DFT results

Q: What does WC give for tetragonal LiInGeSe4 in I-4, tetragonal?
A: The calculated Eg is 1.26 eV.

Q: What does GFN1-xTB (tight binding) give for 36H-carborundum?
A: The calculated Eg is 2.19 eV.
Experiment gives SiC (4H, P63mc) a band gap of 3.26 eV (300 K).

Task: estimate the optPBE-vdW result for orthorhombic Rb2MnBr4 in Fmmm, orthorhombic (uniaxial strain ∥ [001]: -2%).
Answer: calculated Eg 2.04 eV

Task: estimate the LDA result for CdI2-type nickel(IV) oxide (uniaxial strain ∥ [1-100]: +0.8%) (remark: doubtful: it relaxed to a cell whose proportions differ from the given one's by over 8%).
Answer: calculated Eg 0.63 eV

Task: estimate the HISS result for Ba3NiRu2Ir3As6 in F222 (+2.4% biaxial strain in the (100) plane).
Answer: calculated Eg 0.00 eV

Task: estimate the r²SCAN result for ZrTiGe2Se2 in P4mm (on the lattice of ZrTiSi2Se2).
Answer: calculated Eg 0.00 eV

Task: estimate the HSE result for monoclinic ordered Mg0.1Cd0.3Zn0.6S in Pm, monoclinic.
Answer: calculated Eg 2.71 eV

Task: estimate the LDA result for triclinic C10H3Br2Cl2IN2 in P1, triclinic.
Answer: calculated Eg 3.01 eV

Q: What does HSE give for Al4Se4TeS in Pmm2?
A: The calculated Eg is 3.28 eV.

Q: What does HSE give for BaFeRhO6 in P312 (at 1.5 GPa) (remark: doubtful)?
A: The calculated Eg is 1.63 eV.

Task: estimate the r²SCAN result for tetragonal CrPt5P in P4/mmm, tetragonal (ISPIN = 1).
Answer: calculated Eg 0.00 eV

Task: estimate the LDA result for Y8C2BiPb3 in Amm2.
Answer: calculated Eg 0.00 eV